Simulation summary

When Cd3S2Se (space group P3m1) (+2% uniaxial strain along [0001]) is calculated with PBEsol, the energy difference ΔE with respect to the unstrained lattice is 2.012 meV atom⁻¹ and the σ (uniaxial, tension positive) is 1.357 GPa. We ran PBE on ZnSnO2 (space group P4mm) and found that its electron effective mass is 0.37 m0. When BaY2Cr2O7 (space group C2/m) is calculated with PBE+U, the V/N is 12.8 A^3/atom. When In2CO (space group R-3m) is calculated with PBEsol, the lattice parameter a is 3.382 Å, the c is 16.27 Å, the theoretical density is 7.964 g/cm3 and the average distance from each atom to its closest neighbor is 2.349 Å. We ran r²SCAN on GeHf3O8 (space group P312) and found that its electron effective mass is 0.68 m0. When WTiP2Cl2 (space group P-6m2) is calculated with rev-vdW-DF2, the V/N is 17.3 A^3/atom. We ran PBE+D3(BJ) on MoReS2Se2 (space group Cm) and found that its ΔH_f is -0.58 eV atom⁻¹. When PdCo4Fe5 (space group P4/mmm) is calculated with PBE, the theoretical density is 8.614 g/cm3, the average distance from each atom to its closest neighbor is 2.476 Å, the lattice parameter a is 2.798 Å, the c is 15.30 Å and the ⟨d_NN⟩ (Pd site, 8-fold coordination) is 2.691 Å. When MgGeAs2 (space group Pna2_1) is calculated with PBEsol, the V/N is 24.7 A^3/atom. When MgZn2S2Se (space group P3m1) (at 4 GPa) is calculated with PBE, the calculated band gap is 1.92 eV. When Sn3CdO4 (space group P4mm) is calculated with rev-vdW-DF2, the V/N is 17.2 A^3/atom. When BiLaO3 (space group R3c) (uniaxially strained by +2% along [0001]) is calculated with rVV10, the calculated band gap is 3.09 eV.